Calculated properties

Task: estimate the r²SCAN result for orthorhombic ZnGa2GeN4 [Pmn21] (temperature: 500).
Answer: c-axis κ_lat at 500 K from first-principles Boltzmann transport (r²SCAN) 48.98 W/(m K)